Compound; System; Functional; Remark; Core-level Ga 2p binding-energy shift (relative to its element's mean in the defect-free film) [eV]
amorphous In-Ga oxide (In:Ga = 2:1); "Ga atom (with a share of the trapped electrons; neighbours O at 1.82, 1.86, 1.92 and 1.94 Å; nearest metal In at 3.01 Å; 1.99 Å from the defect) at an O vacancy (charge 0; the missing O was bonded to 1 In and 2 Ga; nearest metals Ga at 1.7 Å, Ga at 2.0 Å, In at 2.4 Å, In at 2.9 Å and Ga at 3.7 Å)"; r2SCAN ΔSCF; "not checked against measurements; a learned potential made the glass; it may ionize in a larger cell"; -0.08
non-crystalline Ga2O3; "Ga atom (neighbours O at 1.89, 1.91, 1.91, 1.96 and 2.05 Å; nearest metal Ga at 2.86 Å; 2.16 Å from the defect) at an O vacancy (charge +2; the missing O was bonded to 4 Ga; nearest metals Ga at 2.1 Å, Ga at 2.2 Å, Ga at 2.3 Å, Ga at 2.5 Å and Ga at 3.4 Å)"; HSE06 ΔSCF on r2SCAN geometries; "not checked against measurements; a learned potential made the glass; without the cell's charged background, about 0.2 eV higher per unit of positive charge"; 0.58